amorphous InGaZnO4 of low density (5.24 g/cm³), O vacancy (charge +1; the missing O was bonded to 1 In and 3 Zn; nearest metals In at 1.9 Å, Zn at 2.3 Å, Zn at 2.3 Å, Zn at 2.5 Å and Ga at 3.8 Å); HSE06 (remark: not checked against measurements; a learned potential made the glass); relative energy referenced to the average of the two adjacent charge states (if positive, not stable at any Fermi level) 0.76 eV
α-cristobalite SiO2(101) with 2.4 OSiMe3 and 2.4 OH per nm², reaction O-H* + HfCl4 → O-HfCl3* + HCl (first ligand exchange), 1.63 nm² slab cell; transition-state theory on RPBE//r2SCAN+rVV10 (remark: r2SCAN+rVV10 missed its lab check on barriers; the products lie above the transition state); log rate (base 10, s⁻¹ per free site) with the gas at 1 Torr as the initial state, at 100 °C -26.3; log rate (base 10, s⁻¹ per free site) with the gas at 1 Torr as the initial state, at 200 °C -20.7; log rate (base 10, s⁻¹ per free site) with the gas at 1 Torr as the initial state, at 300 °C -17.0; log rate (base 10, s⁻¹ per free site) with the gas at 1 Torr as the initial state, at 400 °C -14.4